Computed values

r²SCAN predicts that Co5Pt4 in I4/mmm has an E_f of -0.1 eV atom⁻¹.
r²SCAN gives orthorhombic LuIrH3 in Cmcm an E_f of -0.7 eV atom⁻¹.
r²SCAN+rVV10 gives monoclinic As4Se2S3 in C2/c an in-plane effective electron mass m*e,∥ of 0.54 m0, a me* (DOS) of 1.8 m0, an effective density of states at the conduction band edge at 300 K of 6e+19 cm⁻³, a ΔE to next CB of 0.19 eV, a hole mass of 0.73 m0 and an effective mass of holes within the layers of 0.51 m0.
r²SCAN gives orthorhombic Sr2NiRuIn4 in Amm2 an ωp of 3.73 eV, an RMS Fermi velocity of 4.73 ×10⁵ m/s, an electrical resistivity times electron MFP of 17.7 ×10⁻¹⁶ Ω m², a smallest intraband plasma frequency of 2.55 eV, a ħω_p (max) of 4.62 eV and a figure of merit ρλ along the optimal transport axis of 11.7 ×10⁻¹⁶ Ω m².